First-principles data

ruthenium metal [P6_3/mmc], ordered alloy formed by replacing 1 out of every 16 Ru atoms with Y, Ru15Y (P-6m2), uncharged cell, stretched in the [0001] direction with all other strains free to relax by RPBE (remark: not checked against measurements; earlier instabilities weren't tested; the pure host has one before its peak) -> tensile σ_ideal (first true-stress peak) 25.6 GPa, engineering strain at the peak of the tensile stress–strain curve 15 %, relative change in theoretical tensile strength σth vs. the pure host -35.7 %
TiN [Fm-3m], ordered alloy with Al on 1 of 8 Ti sites, neutral Ti7AlN8 cell of symmetry Fm-3m, in tension along [100], other stresses relaxed by RPBE (remark: not checked against measurements; earlier instabilities weren't tested; the pure host has one before its peak) -> tensile σ_ideal (first true-stress peak) 27.6 GPa, engineering strain at the peak of the tensile stress–strain curve 15 %, relative change in theoretical tensile strength σth vs. the pure host -2.7 %
Cu [Fm-3m], ordered alloy with Y on 1 of 16 Cu sites, neutral Cu15Y cell of symmetry Im-3m, in tension along [110], other stresses relaxed by RPBE (remark: not checked against measurements; earlier instabilities weren't tested) -> tensile σ_ideal (first true-stress peak) 2.45 GPa, engineering strain at the peak of the tensile stress–strain curve 6.1 %, relative change in theoretical tensile strength σth vs. the pure host -44.8 %